{"formula": "hydroxylated (101) surface of α-cristobalite SiO2, 4.9 OH nm⁻², all single silanols", "case": "reaction O-AlH2(NMe3)* + O3 → O-AlH(NMe3)(OOOH)* (oxidant's insertion; following O-H* + AlH3(NMe3) → O-AlH2(NMe3)* + H2; the grafted Al is bonded to one O of the surface), surface supercell of 1.63 nm²", "xc": "r2SCAN+rVV10", "remark": "not checked against measurements", "reactant adsorption energy (negative if bound) [eV]": -0.34, "reaction energy from separated reactants to product [eV]": -4.27, "reaction energy relative to the separated reactants, product at the best site found [eV]": -4.37}